First-principles data

SiH(CH3)3(a) → SiH(CH3)2(a) + CH3(a) on the molybdenum (110) surface by rev-vdW-DF2 (remark: not checked against measurements) → reaction energy E_rxn, non-interacting separate adsorbates -1.74 eV
bare TiN(100), reaction [C6H18NSi2]* + MoO2Cl2 → Cl* + [C6H18NSi2]MoO2Cl* at a full inhibitor layer of hexamethyldisilazane (bound by SiMe3(NHSiMe3) → Si2C6H18N* + ½ H2; 1.7 per nm²), 1.78 nm² cell by r2SCAN+rVV10 (remark: not checked against measurements; in the adsorbed product the ligand only bridges to the surface; its electronic state is in doubt) → adsorbed-product state energy with respect to the isolated reactants -2.90 eV
the reaction Ir(CH2CHCH2)(CO)3* → Ir(CH2CCH2)(CO)3* + H* on Ir(111) by r2SCAN+rVV10//rev-vdW-DF2 (remark: this method puts whole depositions too far uphill; a bond is so stretched that an adsorbate may be little more than its pieces; a ligand is bound by another atom than usual) → reaction energy E_rxn, non-interacting separate adsorbates -0.32 eV
reaction Ru(tmm)* → Ru* + tmm* on Ru(0001), tmm: trimethylenemethane by r2SCAN+rVV10//rev-vdW-DF2 (remark: this method puts whole depositions too far uphill) → reaction energy E_rxn, non-interacting separate adsorbates -0.25 eV